Computed values

Within PBE0-D3(BJ) on r²SCAN+rVV10 geometries, the reaction Ti-O + H2 → Ti-H + H-O of one molecule with one Ti-O bond in amorphous SrTiO3 network (local environment of one typical 1.99 Å bond: 5 O around the attacked Ti, 2 Ti and 2 Sr around the departing O, with angles of 86°, 97° and 101° to the bond at the latter) (remark: the same calculation in r2SCAN+rVV10 missed its lab check on reaction energies; a learned potential made the glass; other bonds change too; the search is unsure in glasses with a metal; reducing the cations instead may be far more favourable) is found to have an E(product) − E(empty glass) − E(free molecule) of 1.10 eV.